First-principles data

With r²SCAN+rVV10, we obtain for GaSe (space group C2/m) an average QTAIM charge of Ga of 0.73 e and an average QTAIM charge of Se of -0.73 e.
With r²SCAN, we obtain for MgAu₂S₄O₁₆ (space group No. 43) a G-modulus of 23.1 GPa, a Young's modulus (Y) of 59.1 GPa, a Poisson's ratio (μ) of 0.28, a density of 4.23 g/cm3, a bulk modulus of elasticity of 39.5 GPa and a universal anisotropy index A^U of 1.3.
Calculations on VK₂P₂S₇ (space group No. 12) with r²SCAN+rVV10 yield a centroid of the occupied S 3p PDOS (E_VBM = 0) of -2.74 eV.
With r²SCAN, we obtain for MnMgRb₂H₆ (space group No. 164) a largest sphere-integrated spin magnetisation of 0.82 μ_B.
Calculations on Rh₂Hf (space group No. 65) with r²SCAN yield a DOS at the Fermi level (SOC included) of 0.58 per eV per atom and a cohesive energy including spin-orbit coupling of 6.40 eV atom⁻¹.
Calculations on TaTmEu₂O₆ (space group No. 12) with r²SCAN yield an electron DOS mass mde of 0.39 m_0, a NC (300 K) of 6.1e+18 cm^-3, a separation between the lowest conduction band and the next one of the same spin of 0.29 eV, an energy separation to the opposite-spin conduction band minimum of 0.23 eV, a valence-band density-of-states effective mass of 38 m_0 and a 300 K effective density of valence-band states NV of 5.8e+21 cm^-3.
With r²SCAN+rVV10, we obtain for ReAg₂RbBr₈ (space group No. 2) an average volume per atom of 29 Å3/atom.
With r²SCAN, we obtain for Al₂Mg₃ (space group No. 213) a G-modulus of 26.8 GPa, a Young's modulus (Y) of 69.3 GPa, a Poisson's ratio (μ) of 0.29, a density of 2.14 g/cm3, a bulk modulus of elasticity of 55.8 GPa and a universal anisotropy index A^U of 0.14.
Calculations on Pd₄Pu₃ (space group No. 148) with r²SCAN yield an average QTAIM charge of Pu of 1.32 e and an average QTAIM charge of Pd of -0.99 e.
With r²SCAN, we obtain for α-zinc phosphide a K/μ of 1.87, a longitudinal sound velocity vL of 5.19 km/s, a vt of 2.90 km/s, a mean acoustic wave velocity of 3.23 km/s, a Debye characteristic temperature of 365 K and a theoretical minimum κL of 0.88 W m⁻¹ K⁻¹. When it is measured, the longitudinal speed of sound is 5181 m/s (polycrystal, ultrasonic), the transverse speed of sound is 2501 m/s (polycrystal, ultrasonic) and the Debye temperature is 284 K (300 K).
Calculations on YMoN3 (space group Ama2) with r²SCAN yield an electron DOS mass mde of 1.6 m_0, a NC (300 K) of 4.9e+19 cm^-3, an energy separation to the next conduction band of 0.93 eV, an effective mass of a hole (m*h) of 1.0 m_0, a valence-band density-of-states effective mass of 3.2 m_0 and a 300 K effective density of valence-band states NV of 1.4e+20 cm^-3.
Calculations on PbAg₂GeS₄ (space group No. 40) with r²SCAN yield a heat of formation of -0.4 eV atom⁻¹. Experiment gives PbAg2GeS4 (phase not stated) a formation enthalpy of -303.6 kJ/mol (298 K, saturated solid solution based on the compound, extrapolated from 240-290 C, EMF).
With r²SCAN, we obtain for IrRuSrB₂ (space group No. 119) an Ir–B nearest-neighbor distance of 2.10 Å, a Ru–B nearest-neighbor distance of 2.10 Å and a Sr–B nearest-neighbor distance of 3.25 Å.
With r²SCAN, we obtain for Tl2CuPdF6 (space group I4/mmm) a me* of 1.70 m_0.
With r²SCAN, we obtain for strontium orthotellurate (space group No. 14) a bulk modulus B of 113 GPa.
With r²SCAN, we obtain for RhCaGe₂ (space group No. 63) a calcium electric field gradient (Vzz) of 1.44 ×10²¹ V/m², a quadrupole asymmetry parameter for calcium of 0.16, a Ca NQCC (absolute value) of 1.42 MHz, a highest Ca NQR frequency of 0.304 MHz, a rhodium electric field gradient (Vzz) of 3.66 ×10²¹ V/m² and a quadrupole asymmetry parameter for rhodium of 0.68.